Simulation summary

Compound; Symmetry; Case; Functional; Remark; Result; expt.
Cs2UO2Cl4; C2/m; +1.5% biaxial strain in the (001) plane; LDA+U; -; calculated energy band gap 3.1 eV; -
Co2PdCu2; #12; 120° spiral magnetic order; AM05; -; magnetization M 0.0 μB per atom; -
C6H2B2Cl2Se4; #2; biaxially strained by -3% in the (001) plane; r²SCAN+D3(BJ); -; "lattice constant a 3.981 Å; lattice parameter b 7.087 Å; lattice parameter c 10.77 Å; D_calc 2.689 g/cm³; average nearest-neighbor distance 1.528 Å; shortest Se–neighbor distance in the first coordination shell 1.894 Å"; -
CuZn7; Fm-3m; -; GGA-PBEsol; -; density of states N(E) averaged over approximately EF ± 0.2 eV 0.306 states/eV per atom; -
MgSnF6; #163; -; r²SCAN; -; median optical transition energy 14.64 eV; -
MgTiPd4; #65; -; HSE; without LO-TO splitting; highest phonon wavenumber at q = 0 (without LO–TO splitting) 320 cm^-1; -
LaScOS2; P4/nmm; -; HSE; -; "calculated smallest valence-to-conduction band gap at the same k-point 1.106 eV; median optical transition energy 6.563 eV"; -
Nb2Sn3Ge; Fdd2; +1.2% uniaxial strain along [001]; GGA-PBEsol; -; volume per atom 21 A^3/atom; -
VRu5ZrN7; #160; -; r²SCAN; -; magnetization M 0.2 μB per atom; -
NiPd2Fe; #123; under biaxial strain of +2% in the (001) plane, other dimensions fixed; MVS; -; magnetization M 1.2 μB per atom; -
NaBaTeF; #129; -; rSCAN; doubtful: it includes the strain energy of another functional's geometry; E_f -2.5 eV per atom; -
A15 Nb3Sn; #223; uniaxially strained by +0.8% along [001]; r²SCAN; -; "D_calc 8.845 g/cm³; average nearest-neighbor distance 2.702 Å; shortest Sn–neighbor distance in the first coordination shell 2.960 Å; distance from tin to the furthest atom in its first coordination sphere 2.970 Å; average Poisson strain -0.399 %"; unstrained Nb3Sn (Pm-3n): density = 8.92 g/cm³
CsBrF6; #166; uniaxial ε_[0001] = +3%, ε⊥ = 0; HSE; -; "average nearest-neighbor distance 2.053 Å; shortest Cs–neighbor distance in the first coordination shell 3.379 Å; distance from cesium to the furthest atom in its first coordination sphere 3.379 Å"; -
TiC; P-6m2; on the lattice of WC; GW (G0W0 from PBE); -; calculated energy band gap 0.0 eV; -
BaSrAu3Pb4As; Pmm2; -; r²SCAN; -; "D_calc 9.954 g/cm³; average nearest-neighbor distance 2.975 Å; lattice constant a 5.090 Å; lattice parameter b 5.129 Å; lattice parameter c 10.99 Å; Pb-site bond distance averaged over the first neighbor shell 2.882 Å"; -
Ru4Ni5; I4/mmm; -; r²SCAN+rVV10; -; volume per atom 12 A^3/atom; -